Formula	Symmetry	System	Method	Result
Y₆Ge₂SnSe₃	P-1	substitutional P impurity at the Ge site (P_Ge), 1 in 6	r2SCAN	lattice parameter along the a axis 4.150 angstrom; b 8.386 angstrom; unit-cell parameter c 9.341 angstrom; average bond length at the dopant site (6 nearest neighbors) 2.862 angstrom; change in cell volume per atom -0.716 %
Ca-Cu-Bi compound CaCuBi	P4/nmm	substitutional Sb impurity at the Bi site (Sb_Bi), 1 in 8	r2SCAN	lattice parameter along the a axis 4.556 angstrom; unit-cell parameter c 6.997 angstrom; average bond length at the dopant site (4 nearest neighbors) 2.680 angstrom; change in cell volume per atom -0.683 %